According to r²SCAN, Ca2TaN3 (calcium tantalum nitride) (Cmc21, no. 36) has a hull distance of 49 meV per atom, a crystal binding energy relative to isolated atoms of 5.85 eV atom⁻¹, a D_calc of 5.89 g/cm3 and a heat of formation with spin-orbit effects included of -1.430 eV atom⁻¹.
According to r²SCAN, Y2AuZn3Al4 (P-4m2) has a ρλ along the worst axis of 18.8 ×10⁻¹⁶ Ω m².